First-principles data

Formula  Space group  Functional  Result  expt.
12R-Mn₃CeBa₄O₁₂  -  DFT-PBE  total magnetic moment per atom 0.00 Bohr magnetons per atom  -
monoclinic nitrogen dioxide  No. 14  r²SCAN+D4  ρ 2.01 g/cm³; formation energy ΔEcp relative to the most competing phases -63 meV/atom  NO2 (solid, Im-3): density 1.979 g/cm³ (78 K)